Formula & Space group & Method & Result \\
\hline
Nd$_2$MgPtO$_6$ & P2$_1$/c & DFT-r2SCAN & mean Bader basin volume (Nd) 15.8 Å³; mean Bader basin volume (Mg) 4.4 Å³; mean Bader basin volume (Pt) 12.0 Å³; mean Bader basin volume (O) 12.3 Å³ \\
La6AuZn5 & Immm & DFT-r2SCAN & mean Bader basin volume (La) 25.2 Å³; mean Bader basin volume (Au) 32.7 Å³; mean Bader basin volume (Zn) 26.9 Å³ \\
Cu6Ga6Sn & Immm & DFT-r2SCAN & mean Bader basin volume (Cu) 12.9 Å³; mean Bader basin volume (Ga) 15.2 Å³; mean Bader basin volume (Sn) 21.1 Å³ \\
Fe$_3$CoNi$_6$ & P2$_1$/m & DFT-r2SCAN & mean Bader basin volume (Fe) 10.4 Å³; mean Bader basin volume (Co) 10.7 Å³; mean Bader basin volume (Ni) 11.2 Å³ \\
Ti$_3$TaFe$_8$ & R3m & DFT-r2SCAN & mean Bader basin volume (Ti) 10.7 Å³; mean Bader basin volume (Ta) 16.2 Å³; mean Bader basin volume (Fe) 13.9 Å³ \\
Zn2TeSe & R3m & r2SCAN+rVV10 & mean Bader basin volume (Zn) 15.7 Å³; mean Bader basin volume (Te) 37.5 Å³; mean Bader basin volume (Se) 32.1 Å³ \\
Ho$_6$Co$_2$Al & Immm & DFT-r2SCAN & mean Bader basin volume (Ho) 21.7 Å³; mean Bader basin volume (Co) 24.2 Å³; mean Bader basin volume (Al) 35.2 Å³ \\
TlSeO$_4$ & R32 & DFT-r2SCAN & mean Bader basin volume (Tl) 23.4 Å³; mean Bader basin volume (Se) 8.5 Å³; mean Bader basin volume (O) 16.2 Å³ \\
La$_2$Ir$_3$ZnGe$_4$ & P$\bar{4}$m2 & DFT-r2SCAN & mean Bader basin volume (La) 20.8 Å³; mean Bader basin volume (Ir) 23.1 Å³; mean Bader basin volume (Zn) 14.5 Å³; mean Bader basin volume (Ge) 16.2 Å³ \\
HoNiB$_4$ & I4/mmm & DFT-r2SCAN & mean Bader basin volume (Ho) 13.8 Å³; mean Bader basin volume (Ni) 11.2 Å³; mean Bader basin volume (B) 8.6 Å³ \\
CsCuUS3 & Cmcm & r2SCAN+rVV10 & mean Bader basin volume (Cs) 35.9 Å³; mean Bader basin volume (Cu) 13.4 Å³; mean Bader basin volume (U) 19.3 Å³; mean Bader basin volume (S) 29.3 Å³ \\
V$_4$RuIr$_3$ & Pmc2$_1$ & DFT-r2SCAN & mean Bader basin volume (V) 9.0 Å³; mean Bader basin volume (Ru) 16.5 Å³; mean Bader basin volume (Ir) 18.8 Å³ \\
La$_8$RhIr$_3$Au$_3$ & R$\bar{3}$m & DFT-r2SCAN & mean Bader basin volume (La) 25.7 Å³; mean Bader basin volume (Rh) 29.4 Å³; mean Bader basin volume (Ir) 33.4 Å³; mean Bader basin volume (Au) 36.5 Å³ \\
Ti3Ni2Ga3 & P-62m & DFT-r2SCAN & mean Bader basin volume (Ti) 10.2 Å³; mean Bader basin volume (Ni) 15.7 Å³; mean Bader basin volume (Ga) 17.7 Å³ \\
CaCo$_2$Ga & R$\bar{3}$m & DFT-r2SCAN & mean Bader basin volume (Ca) 15.8 Å³; mean Bader basin volume (Co) 19.3 Å³; mean Bader basin volume (Ga) 20.9 Å³ \\
La2Pt6GaSi & Pmmn & DFT-r2SCAN & mean Bader basin volume (La) 20.7 Å³; mean Bader basin volume (Pt) 22.4 Å³; mean Bader basin volume (Ga) 13.4 Å³; mean Bader basin volume (Si) 10.0 Å³ \\
PbCdIn$_2$Cl$_6$ & P4mm & r2SCAN+rVV10 & mean Bader basin volume (Pb) 24.0 Å³; mean Bader basin volume (Cd) 16.7 Å³; mean Bader basin volume (In) 37.1 Å³; mean Bader basin volume (Cl) 32.5 Å³ \\
CeCuGa3 & I4mm & DFT-r2SCAN & mean Bader basin volume (Ce) 21.5 Å³; mean Bader basin volume (Cu) 16.4 Å³; mean Bader basin volume (Ga) 18.4 Å³ \\
La$_3$Zn$_3$In$_2$ & Cmcm & DFT-r2SCAN & mean Bader basin volume (La) 26.2 Å³; mean Bader basin volume (Zn) 23.8 Å³; mean Bader basin volume (In) 28.9 Å³ \\
La14YIn & P4/mmm & DFT-r2SCAN & mean Bader basin volume (La) 35.5 Å³; mean Bader basin volume (Y) 30.5 Å³; mean Bader basin volume (In) 41.2 Å³ \\
CoMn3O8 & R-3m & r2SCAN+U & mean Bader basin volume (Co) 6.7 Å³; mean Bader basin volume (Mn) 6.8 Å³; mean Bader basin volume (O) 12.8 Å³ \\
SrCoAsO$_6$ & P312 & r2SCAN+U & mean Bader basin volume (Sr) 17.4 Å³; mean Bader basin volume (Co) 6.4 Å³; mean Bader basin volume (As) 5.8 Å³; mean Bader basin volume (O) 13.6 Å³ \\
C$_{13}$H$_{17}$ClN$_2$O$_3$S & P$\bar{1}$ & r2SCAN+rVV10 & mean Bader basin volume (C) 8.6 Å³; mean Bader basin volume (H) 5.7 Å³; mean Bader basin volume (O) 14.6 Å³; mean Bader basin volume (N) 12.8 Å³; mean Bader basin volume (S) 29.0 Å³; mean Bader basin volume (Cl) 30.4 Å³ \\
Eu$_5$O$_4$(SeO$_3$)$_2$Cl$_3$ & C2/m & DFT-r2SCAN & mean Bader basin volume (Eu) 15.5 Å³; mean Bader basin volume (Se) 15.1 Å³; mean Bader basin volume (Cl) 31.5 Å³; mean Bader basin volume (O) 13.7 Å³ \\
Fe$_2$(NH$_3$)$_{10}$OCl$_4$·8NH$_3$ & P$\bar{1}$ & r2SCAN+U+rVV10 & mean Bader basin volume (Fe) 8.4 Å³; mean Bader basin volume (O) 16.0 Å³; mean Bader basin volume (N) 17.8 Å³; mean Bader basin volume (H) 3.8 Å³; mean Bader basin volume (Cl) 32.2 Å³ \\
Li$_4$P$_2$O$_7$ & P$\bar{1}$ & DFT-r2SCAN & mean Bader basin volume (Li) 3.1 Å³; mean Bader basin volume (P) 2.8 Å³; mean Bader basin volume (O) 17.6 Å³ \\
Mn$_6$AlGe & P4/mmm & DFT-r2SCAN & mean Bader basin volume (Mn) 13.4 Å³; mean Bader basin volume (Al) 11.0 Å³; mean Bader basin volume (Ge) 17.2 Å³ \\
Zr$_2$Co$_3$Ga$_4$ & Fmmm & DFT-r2SCAN & mean Bader basin volume (Zr) 14.5 Å³; mean Bader basin volume (Co) 13.3 Å³; mean Bader basin volume (Ga) 16.1 Å³ \\
CuZn$_7$ & Fm$\bar{3}$m & DFT-r2SCAN & mean Bader basin volume (Cu) 13.6 Å³; mean Bader basin volume (Zn) 13.7 Å³ \\
orthorhombic AlIrNiY2 & Imm2, No. 44 & DFT-r2SCAN & mean Bader basin volume (Y) 15.7 Å³; mean Bader basin volume (Ni) 21.3 Å³; mean Bader basin volume (Ir) 31.0 Å³; mean Bader basin volume (Al) 13.5 Å³ \\
Cu$_2$BSe$_3$ & Cmc2$_1$ & DFT-r2SCAN & mean Bader basin volume (Cu) 14.1 Å³; mean Bader basin volume (B) 7.2 Å³; mean Bader basin volume (Se) 24.3 Å³ \\
Fe$_{14}$CoGe & Cmmm & DFT-r2SCAN & mean Bader basin volume (Fe) 11.6 Å³; mean Bader basin volume (Co) 12.0 Å³; mean Bader basin volume (Ge) 14.7 Å³ \\